Simulation summary

- L12 Pt3Al, +0.8% equibiaxial strain in (110): r²SCAN (remark: without LO-TO splitting) highest zone-center phonon frequency 210 cm⁻¹
- ordered Ga0.2Al0.8P (space group I-4m2, #119): HSE calculated smallest direct gap 2.411 eV